Computed values

We ran HSE06 on r2SCAN geometries on an O atom (bonded to 1 In, 1 Ga and 1 Zn; 3.57 Å from the defect) at interstitial H (charge +1; as a hydroxyl; nearest metals Zn at 2.3 Å, In at 2.7 Å, In at 2.7 Å, In at 2.8 Å and Zn at 3.0 Å) in amorphous InGaZnO4 generated with a cooling rate of 3 K/ps (remark: such values missed their lab check; a learned potential made the glass) and found that its quadrupole coupling C_Q of ¹⁷O is 4.65 MHz. When LiNbO3 in R3c (LiNbO3-type structure, in tension along [0001], other stresses relaxed) is calculated with r²SCAN (remark: past the first instability in r2SCAN; on a coarse k-mesh that may miss the band edges), the band gap (at r2SCAN's highest stress) is 4.10 eV. We ran ωB97M-V/SMD//B3LYP-D4 on the first intermediate in the aqueous cleavage of the Si-Sn bond of SiH3-SnH3 (a cluster model of SiGeSn) by F⁻ (3 further explicit waters, etchant at 1 mol/L, associative path; at this point: adduct) and found that its Si-Sn Wiberg bond order (bond to the leaving group) is 0.52, its intrinsic atomic orbital charge on the central Si is 0.84 e, its intrinsic atomic orbital charge on the leaving Sn is 0.03 e and its Si-F Wiberg bond order (new bond) is 0.42. When C2H5(ads) on TiN(100) with N/Ti termination is calculated with rev-vdW-DF2, the shortest bond from adsorbate C to surface Ti is 2.19 Å, the longest C-H bond length within the adsorbate is 1.11 Å and the C-C bond length within the adsorbate is 1.53 Å.